Computed values

| crystal | symmetry | theory | calculated density [g/cc] | energy relative to competing phases [meV atom⁻¹] | energy of cohesion [eV per atom] | density of states at the Fermi level [per eV per atom] |
|---|---|---|---|---|---|---|
| Ni2N | Pnnm | DFT-r2SCAN | 7.69 | 208 | 4.49 | 0.87 |
| NiSn3 | P63/m | r²SCAN+rVV10 | 8.04 | 143 | 3.81 | 0.34 |